With RPBE//r²SCAN+rVV10, we obtain for the etch step (*Ge)2(*GeH)Ge(OH) + H2O(g) → (*Ge)(*GeH)Ge(OH)2 + *GeH (H2O breaking the Ge-Ge back bond) on Ge(100)(2×1) with two H atoms per dimer (one on each Ge) (cell area 1.28 nm²) (remark: not checked against measurements) an energy change on adsorption of the intact reactant (negative if bound) of -0.09 eV and a ΔE_rxn from isolated reactants to product of 0.88 eV. With r²SCAN+rVV10, we obtain for the etch step (*O)2SiF2 + Cl(g) → (*O)SiClF2 + *O• (Cl• breaking the Si-O back bond, from the Si side) on α-quartz SiO₂(0001) at an F density of 9.7 per nm² (1.44 nm² supercell) (remark: not checked against measurements; without the halogen atom's spin-orbit coupling) an energy of adsorption before the reaction step (negative if bound) of -0.19 eV and a reaction energy referenced to the separated reactants of 1.00 eV. With HSE06-D3(BJ)//r²SCAN+rVV10, we obtain for the reaction SiH3Cl(g) → SiH2Cl* + H* (dissociative adsorption) at facing atoms of two dimer rows (bare Si and bare Si) on bare (001) face of silicon in its (2×1) phase (cell area 2.36 nm²) (remark: not checked against measurements) an energy change on reactant adsorption (adsorbed minus separated) of -0.67 eV. With HSE06-D3(BJ)//r²SCAN+rVV10, we obtain for the reaction N-InMe2* + N2H4 → N-InMe(NHNH2)* + CH4 (co-reactant's ligand exchange; following N-H* + InMe3 → N-InMe2* + CH4; the grafted In is bonded to one N and two NH2 of the surface) on β-Si₃N₄(0001) surface with 6.0 NH₂/nm² and 6.0 NH/nm² (cell area 1.50 nm²) (remark: not checked against measurements; includes a rearrangement of the surface; other bonds change too) an energy change on reactant adsorption (adsorbed minus separated) of -0.69 eV. Calculations on the reaction OH* + EtOH → OEt* + H2O (surface group's replacement) on hydroxylated m-HfO₂(1̄11) surface with 2.3 nm⁻² terminal and 2.3 nm⁻² bridging OH (cell area 1.31 nm²) with r²SCAN+rVV10 (remark: not checked against measurements) yield an energy change on reactant adsorption (adsorbed minus separated) of -1.52 eV, a reaction energy from separated reactants to separated products of -0.06 eV, a final-state energy with the by-product desorbed, referenced to the isolated reactants (best site found) of -0.16 eV, a reaction energy ΔE_r before product desorption, referenced to the separated reactants of -1.23 eV and an E_des of the gas-phase product of 1.17 eV. Calculations on the reaction H(g) + SiH2Cl* → SiH2* + HCl(g) (abstraction by a radical) at a surface C atom on otherwise H-terminated diamond (110) surface (neighbouring C site occupied by H, cell area 1.07 nm²) with r²SCAN+rVV10 (remark: not checked against measurements) yield an energy of adsorption before reaction, with negative values for bound states of -0.11 eV, a reaction energy from separated reactants to separated products of -0.06 eV, an energy of the adsorbed products relative to the separated reactants, before desorption of -0.22 eV and a desorption energy of the gas-phase product of 0.17 eV. Calculations on the reaction O-H* + Sn(tBu)(NMe2)3 → O-Sn(tBu)(NMe2)2* + HNMe2 (first ligand exchange) on hydroxylated α-Al2O3(0001), with 15.3 bridging OH per nm² (1.37 nm² cell) with HSE06-D3(BJ)//r²SCAN+rVV10 (remark: not checked against measurements) yield an energy change on reactant adsorption (adsorbed minus separated) of -1.22 eV, a final-state energy with the by-product desorbed, referenced to the isolated reactants (best site found) of -1.50 eV and a reaction energy ΔE_r before product desorption, referenced to the separated reactants of -0.24 eV. Calculations on the reaction H2O(g) → OH* + H* (dissociative adsorption) at the two atoms of one dimer (bare Si and bare Si) on otherwise H-terminated 3C-SiC(001)-(2×1) surface (1.52 nm² supercell) with RPBE//r²SCAN+rVV10 (remark: not checked against measurements) yield an energy of adsorption before reaction, with negative values for bound states of -0.64 eV and an energy of reaction, from isolated reactants to product of -3.16 eV. Calculations on the reaction O-Zr(NMe2)3* + H2O → O-Zr(NMe2)2(OH)* + HNMe2 (co-reactant's ligand exchange; following O-H* + Zr(NMe2)4 → O-Zr(NMe2)3* + HNMe2; the grafted Zr is bonded to two O and one OH of the surface) on hydroxylated m-ZrO₂(001) surface with 7.5 nm⁻² of bridging OH (cell area 1.07 nm²) with rev-vdW-DF2//r²SCAN+rVV10 (remark: not checked against measurements) yield an energy change on reactant adsorption (adsorbed minus separated) of -0.82 eV, a reaction energy from separated reactants to separated products of -0.38 eV, a final-state energy with the by-product desorbed, referenced to the isolated reactants (best site found) of -0.95 eV, a reaction energy ΔE_r before product desorption, referenced to the separated reactants of -1.25 eV and an E_des of the gas-phase product of 0.87 eV.